{"formula": "α-alumina", "sg": "R-3c", "case": "Ni at an interstitial site (Ni_i), net spin 0 μB at charge 0 and 1 μB at charge -1", "xc": "r2SCAN", "remark": "one charge is never the lowest (negative U); this method missed its lab check", "E(-1/0) - E_VBM [eV]": 7.05, "E_CBM - E(-1/0) [eV]": 0.10}
{"formula": "product complex (PC) for the ligand exchange Ta(CH3)3Br2(g) + Al(CH3)3(g) → Ta(CH3)4Br(g) + Al(CH3)2Br(g)", "case": "singlet", "xc": "ωB97X-D3(BJ)", "Ta–Br distance (bond broken in the reaction) [Å]": 2.75, "Mayer bond order (MBO) of the Ta–Br bond cleaved during the reaction": 0.50, "Al–C distance (bond broken in the reaction) [Å]": 3.87, "Mayer bond order (MBO) of the Al–C bond cleaved during the reaction": 0.00, "Ta-C internuclear distance for the bond formed in going from reactants to products [Å]": 2.17, "Mayer bond index of the Ta-C bond that the reaction creates": 1.14}
{"formula": "α-quartz silica", "sg": "P3221", "case": "complex of Al substituting for Si and Zr substituting for Si (Al_Si–Zr_Si), net spin 1 μB at charge 0 and 0 μB at charge -1", "xc": "r2SCAN", "remark": "the pair isn't bound at some charges", "mass-weighted lattice relaxation ΔQ between the 0 and -1 charge states [amu^½ Å]": 2.72, "max. atomic displacement, 0/-1 [Å]": 0.32}
{"formula": "aqueous Si-O scission with H3PO4 as the etching species (Si(OSiH3)F2-OSiH3 cluster for SiO2)", "case": "6 further explicit waters, etchant at 1 mol/L, an alternative to the lowest path found, associative path", "xc": "LC-ωPBE-D3(BJ)/SMD//B3LYP-D4", "remark": "this method missed its lab check", "ΔG‡(25 °C, largest rise from reactants or any earlier minimum) [kJ/mol]": 67.3}
{"formula": "β-gallium oxide", "sg": "C2/m", "case": "complex of Fe substituting for Ga and H at an interstitial site (Fe_Ga–H_i), in its lowest form at each charge", "xc": "HSE06", "remark": "the supercell may bias an open shell's anisotropy; not checked against measurements", "hydrostatic strain-induced shift in formation energy for charge state q = 0 at ΔV/V = -1.5% [meV]": 106, "hydrostatic strain-induced shift in formation energy for charge state q = 0 at ΔV/V = +1.5% [meV]": -106, "formation energy at -2% (001) biaxial strain relative to the unstrained crystal, q = 0 [meV]": 263, "formation energy at +2% (001) biaxial strain relative to the unstrained crystal, q = 0 [meV]": -255, "change in defect formation energy at -1% strain under uniaxial stress along [100], charge state 0 [meV]": 42, "change in defect formation energy at +1% strain under uniaxial stress along [100], charge state 0 [meV]": -40}
{"formula": "a single Bi adatom on Rh(111)", "xc": "transition-state theory on r2SCAN+rVV10 with PBEsol's prefactor", "remark": "this method missed its lab check on barriers; the slab's magnetism may be an artefact", "per-path rate constant for hopping in the lowest-barrier direction at 25 °C [s⁻¹]": 1.3e+09, "per-path rate constant for hopping in the lowest-barrier direction at 100 °C [s⁻¹]": 5.2e+09, "per-path rate constant for hopping in the lowest-barrier direction at 250 °C [s⁻¹]": 2.5e+10, "per-path rate constant for hopping in the lowest-barrier direction at 400 °C [s⁻¹]": 6.1e+10}
{"formula": "amorphous phase of In-Ga-Zn-O with 3:2:1 cation stoichiometry", "case": "Zn atom (bonded to 4 O; 2.71 Å from the defect) at interstitial H (charge +1; as a hydroxyl; nearest metals Zn at 2.4 Å, In at 2.5 Å, Zn at 2.5 Å, Ga at 2.6 Å and Zn at 2.7 Å)", "xc": "r2SCAN", "remark": "not checked against measurements; a learned potential made the glass; without the cell's charged background, about 0.2 eV higher per unit of positive charge; with the core hole its sign may differ", "initial-state zinc 1s core-electron binding energy minus its mean value in the film without defects [eV]": 0.57, "Zn 1s binding energy shift without final-state effects, relative to the same atom in the absence of the defect [eV]": 0.28}
{"formula": "HfZrO4", "sg": "Cmmm", "case": "Li on Zr's site", "xc": "r2SCAN", "unpaired electron number in the q = +2 state": 1, "unpaired electron number in the q = +1 state": 0.0, "unpaired electron number in the q = -2 state": 1, "unpaired electron number in the q = -3 state": 0.0, "Li site-projected magnetic moment inside the PAW augmentation sphere, defect charge +2 [Bohr magnetons]": 0.00}
{"formula": "HfSiO4", "sg": "I41/amd", "case": "Sb on Hf's site, charge 0, spin 1/2, about D2d symmetry, nucleus: Hf with 8 O at 2.11 to 2.26 Å, 6.59 Å from the atom with the most spin, mean of 4 alike", "xc": "HSE06", "remark": "this charge is never the stable one; the isotropic part lacks core polarization", "¹⁷⁷Hf A-tensor eigenvalue of smallest magnitude [MHz]": 2.86, "¹⁷⁷Hf A-tensor eigenvalue of intermediate magnitude [MHz]": 2.89, "¹⁷⁷Hf principal hyperfine coupling constant (largest in magnitude) [MHz]": 3.54}
{"formula": "decomposition of surface-bound MoOCl4 to surface-bound MoCl4 and O on Mo(110) with 14.3 coadsorbed Al atoms per nm²", "case": "1.12 nm² cell", "xc": "optB88-vdW//rev-vdW-DF2", "remark": "the same calculation in rev-vdW-DF2 missed its lab check on clean surfaces' barriers; the saddle has no imaginary mode on a rigid slab", "TS energy vs. gas-phase reactant [eV]": -3.90, "change in transition-state energy from the clean surface, with both energies relative to the gas [eV]": 1.97}
{"formula": "InGaZnO4 (IGZO)", "sg": "P2/m", "case": "complex of Hf substituting for In and a Ga vacancy (Hf_In–V_Ga), with its cations ordered, on the In site with 6 O neighbours at a mean 2.19 Å, net spin 1 μB at charge -1 and 0 μB at charge -2", "xc": "r2SCAN + one-dimensional multiphonon theory with HSE06 coupling", "remark": "depends on where the coupling is taken; such values missed their lab check badly, and real capture can be far faster", "direct non-radiative multiphonon capture cross-section for electrons at room temperature, defect initially in charge state -1 [cm²]": 8.7e-19}
{"formula": "adsorbed antimony cluster of 3 atoms on clean TaC(100)", "case": "lowest flat-lying form", "xc": "r2SCAN+rVV10", "closest Sb···Sb contact within the cluster [Å]": 3.47, "minimum distance to surface C atoms [Å]": 2.16, "total Bader charge of the cluster [e]": -0.01, "Hirshfeld-partitioned net spin moment on the supported cluster [Bohr magnetons]": 0.0, "cluster–support adhesion energy, E_adh (gas-phase cluster fixed in the adsorbed geometry as reference, positive for binding) [eV]": 7.70}